Calculated properties

La₄O₁₀ (space group C2/m) by r²SCAN+rVV10, with HSE06's ε∞ → highest vibration at Γ, with the longitudinal shift 1164 cm⁻¹, total width of the hyperbolic ranges 380 cm⁻¹
Mg3H2O2 (space group R-3m), temperature: 300 by Boltzmann equation in r²SCAN+rVV10 → mean lattice thermal conductivity at 300 K by the Boltzmann equation in r2SCAN 19.51 W/(m K), mean width of the phonons, as a share of their frequency, in r2SCAN with dispersion forces at 300 K 1.1 %, share of the lattice thermal conductivity that is tunnelling between modes at 300 K by the Boltzmann equation in r2SCAN 1.00 %
Mg₂SbN₃ (space group Imm2), (100) face by r2SCAN → surface energy 1.50 J/m²
Sn₂Cd₃Hg₃Tl₂As₂Se₁₂ (space group C2) by r²SCAN+rVV10 → density 6.49 g/cm³, cohesive energy 2.75 eV/atom
Bi₂DyO₄Cl (space group P4/mmm), (001) face by r2SCAN (remark: may be polar) → surface energy 1.05 J/m²
Al₂Zr₅B₈ (space group P-3m1) by r2SCAN → density 5.40 g/cm³, energy above competing phases 107 meV/atom, cohesive energy 6.54 eV/atom, states at Fermi level 0.32 per eV per atom
Bi₂Se₂S (space group Pnma) by HSE06+D3 → net magnetic moment 0.00 μB per atom
NaReO4 (space group P-1) by r²SCANh → formation energy -1.93 eV per atom [observed: NaReO4 (I41/a): formation enthalpy -249.4 kcal/mol (298 K)]
double perovskite NbAlSr₂O₆ by r2SCAN → shear modulus 117 GPa, Young's modulus 290 GPa
CoCrB₂O₆ (space group R-3), temperature: 300 by Boltzmann equation in r²SCAN+U (remark: without scattering by spins) → mean lattice thermal conductivity in r2SCAN+U at 300 K 46.9 W/(m K), lattice thermal conductivity in its worst direction at 300 K by the Boltzmann equation in r2SCAN+U 42.80 W/(m K), ratio of the best direction's lattice thermal conductivity to the worst's at 300 K by the Boltzmann equation in r2SCAN+U 1.14
PtBr₂ (space group Pnnm) by HSE06 → calculated band gap 2.47 eV
C49 HfSi₂, start: r²SCAN by G0W0@r²SCAN → lifetime of electrons at 2 eV by G0W0 15.3 fs, inelastic mean free path of electrons at 2 eV by G0W0 8.3 nm, lifetime of holes at 2 eV by G0W0 18.7 fs, inelastic mean free path of holes at 2 eV by G0W0 10.7 nm, inelastic mean free path of electrons at 5 eV by G0W0 1.6 nm
Sc2ZrN3 (space group I4/mmm) by r2SCAN → resistivity at 300 K of a square wire 8 nm wide in r2SCAN, with any correction for spin-orbit coupling 24.0 μΩ cm, Drude lifetime of the electrons at 300 K in r2SCAN, with any correction for spin-orbit coupling 13.8 fs, phonon-limited resistivity at 77 K by Ziman's formula 0.48 μΩ cm, plasma energy in r2SCAN, with any correction for spin-orbit coupling 5.64 eV, rise of the phonon-limited resistivity with temperature at 300 K in r2SCAN, with any correction for spin-orbit coupling 0.502 % per K, ratio of the highest to the lowest resistivity by direction in r2SCAN, with any correction for spin-orbit coupling 1.01
ZrYN₂ (space group R-3m) by r²SCAN, from the Fermi surface → mean plasma frequency 6.08 eV
WV₂Ti (space group Fm-3m) by r2SCAN → shear modulus 64 GPa, Young's modulus 170 GPa
VCuTlCs₂Te₄ (space group P2₁2₁2₁), temperature: 300 by Boltzmann equation in r²SCAN (remark: without scattering by spins) → mean lattice thermal conductivity in r2SCAN at 300 K 0.25 W/(m K), lattice thermal conductivity in its worst direction at 300 K by the Boltzmann equation in r2SCAN 0.19 W/(m K), ratio of the best direction's lattice thermal conductivity to the worst's at 300 K by the Boltzmann equation in r2SCAN 1.82
Y3ZrN4 (space group Cmmm) by r²SCAN, from the Fermi surface → mean plasma frequency 4.87 eV
AlAg₂BTe₄ (space group I-4), temperature: 300 by Boltzmann equation in PET-MAD, on a structure that the potential relaxed and DFT didn't → mean lattice thermal conductivity at 300 K by the Boltzmann equation in a learned potential 1.88 W/(m K), lattice thermal conductivity in its best direction at 300 K by the Boltzmann equation in a learned potential 1.93 W/(m K), lattice thermal conductivity in its worst direction at 300 K by the Boltzmann equation in a learned potential 1.79 W/(m K), ratio of the best direction's lattice thermal conductivity to the worst's at 300 K by the Boltzmann equation in a learned potential 1.07, mean lattice thermal conductivity with one isotope of each element at 300 K by the Boltzmann equation in a learned potential 1.90 W/(m K), mean width of the phonons, as a share of their frequency, at 300 K by the Boltzmann equation in a learned potential 2.24 %
Ir₂Mg₃ (space group I4/mmm), (001) face by PBEsol → work function 3.07 eV
BiLiS₂ (space group R-3m), wavelength: 248 by HSE06 with independent particles → absorption coefficient at 248 nm on HSE06's bands 150.38 per μm, electronic permittivity by independent particles on HSE06's bands 8.81
ScSiTe3 (space group R-3), temperature: 600, bands: hse06, carriers: electrons, doping: 19 by strained cells' stresses (r²SCAN+rVV10) → longitudinal modulus, as AMSET was given it 50 GPa
BaSr3Eu2Mg2Si4O16 (space group P2/c) by HSE06 → calculated band gap 3.24 eV
sphene (TiCaSiO₅) (space group C2/c) by r²SCAN with independent particles and HSE06's gap, where absorption reaches 1 per μm (remark: by direct transitions alone, 0.12 eV above the indirect gap) → photon energy at which absorption reaches 1 per μm 4.86 eV
SnRa₂ (space group Fm-3m), temperature: 300 by r2SCAN → lattice thermal conductivity along c at 300 K by the Boltzmann equation in r2SCAN 1.93 W/(m K)
BiInFeZr₃Sc₃ (space group P-6) by PBEsol → bulk modulus 86 GPa
HfLu₄Ba₄O₁₂ (space group P-3), temperature: 300 by HSE06 → lattice thermal conductivity in its best direction at 300 K by the Boltzmann equation in HSE06 3.75 W/(m K), mean lattice thermal conductivity with one isotope of each element at 300 K by the Boltzmann equation in HSE06 3.66 W/(m K), share of the heat-carrying phonons' scattering that is by four-phonon collisions at 300 K by the Boltzmann equation in HSE06 7.2 %, free path beyond which half of the heat is carried at 300 K by the Boltzmann equation in HSE06 65.8 nm, lattice thermal conductivity along a at 300 K by the Boltzmann equation in HSE06 3.75 W/(m K), lattice thermal conductivity along b at 300 K by the Boltzmann equation in HSE06 3.75 W/(m K)
Bi₂In (space group P-3m1) by r²SCAN+rVV10 → formation energy 0.04 eV per atom
HgRb₂Ge (space group C2/m) by HSE06 → calculated least direct gap 0.55 eV
ScSeS (space group P-1) by r2SCAN → net magnetic moment 0.00 μB per atom
Nb₃Ni₂SbO₁₂ (space group Cmm2) by r²SCAN+U → volume 11.3 Å³ per atom
Ba3Gd2Te2O12 (space group P42/mcm), temperature: 300 by Boltzmann equation in PET-OMat, on a structure that the potential relaxed and DFT didn't → share of the lattice thermal conductivity that is tunnelling between modes at 300 K by the Boltzmann equation in a learned potential 12.09 %, share of the heat-carrying phonons' scattering that is by four-phonon collisions at 300 K by the Boltzmann equation in a learned potential 7.0 %, free path beyond which half of the heat is carried at 300 K by the Boltzmann equation in a learned potential 18.8 nm, lattice thermal conductivity along a at 300 K by the Boltzmann equation in a learned potential 2.59 W/(m K), lattice thermal conductivity along b at 300 K by the Boltzmann equation in a learned potential 2.59 W/(m K), lattice thermal conductivity along c at 300 K by the Boltzmann equation in a learned potential 3.31 W/(m K)
Sc2NF3 (space group R-3m) by HSE06 → calculated least direct gap 4.73 eV